{"formula": "Sc6Bi3TeS2", "sg": "C2/m", "xc": "r²SCAN", "polycrystalline transverse sound velocity [km s⁻¹]": 2.623, "Debye temperature (elastic) [K]": 303.0}
{"formula": "Co3 Ir2", "sg": "I4/mmm", "case": "(110) facet, thickness t = 5.6 Å", "xc": "PET-OMat-S (machine-learned potential)", "γ_surf [J/m²]": 2.66}
{"formula": "Pt1 Se1 Te1", "sg": "C2/m", "case": "V_Pt^{0} center (next to 3 Se and 3 Te), periodic cell with 36 atoms", "xc": "r2SCAN+D3(BJ)", "mean outward displacement of first-shell atoms from the defect site [angstrom]": 0.117, "largest displacement magnitude among host-lattice atoms [angstrom]": 0.420}
{"formula": "Al1 Ga2 Rh4 Y1", "sg": "R-3m", "case": "V_Rh^{0} center (11-fold site), vs. pure elements, 32 atoms/cell", "xc": "HSE06", "remark": "doubtful: it includes the strain energy of another functional's geometry", "formation enthalpy [eV]": 1.47}